Si0.25Ge0.75 (001) surface, 2×1 reconstruction, no adsorbates, reaction PH3(g) → PH2* + H* (dissociative adsorption) at the two atoms of one dimer (bare Si and bare Si), 2.51 nm² supercell / r²SCAN+rVV10 (remark: one random arrangement of the alloy) / d(P–Si) at the TS (bond formed) 2.28 Å / d(H–Si) at the TS (bond formed) 2.05 Å / transition-state interatomic distance of the P–H bond broken in the reaction 1.57 Å / lower bound on the imaginary frequency of the transition state 893 1/cm
Si(001)-(2×1):H at an in-plane strain of +1.5%, reaction PH3(g) + H* → PH2* + H2(g) (exchange with a surface group; the two bonds swap partners) at a surface Si atom, 2.44 nm² supercell / r²SCAN+rVV10 / d(P–Si) at the TS (bond formed) 2.35 Å / R(H-H) in the transition-state geometry, new bond 1.27 Å / transition-state interatomic distance of the P–H bond broken in the reaction 1.54 Å / transition-state interatomic distance of the Si–H bond broken in the reaction 1.80 Å / lower bound on the imaginary frequency of the transition state 1376 1/cm
clean Si(001)-(2×1) with one Ga substituted at the closest like top-layer site that is not bonded to the reaction site, reaction PH3(g) → PH2* + H* (dissociative adsorption) at the two atoms of one dimer (bare Si and bare Si), 2.36 nm² supercell / r²SCAN+rVV10 / d(P–Si) at the TS (bond formed) 2.28 Å / d(H–Si) at the TS (bond formed) 2.08 Å / transition-state interatomic distance of the P–H bond broken in the reaction 1.56 Å / lower bound on the imaginary frequency of the transition state 893 1/cm
clean Si(001) 2×1, reaction PH3(g) → PH2* + H* (dissociative adsorption; PH2 goes to the Si atom and H to the P atom) at the two atoms of one dimer (bare Si and bare P), 2.36 nm² supercell / r²SCAN+rVV10 / d(P–Si) at the TS (bond formed) 2.29 Å / d(H–P) at the TS (bond formed) 1.91 Å / transition-state interatomic distance of the P–H bond broken in the reaction 1.60 Å / lower bound on the imaginary frequency of the transition state 967 1/cm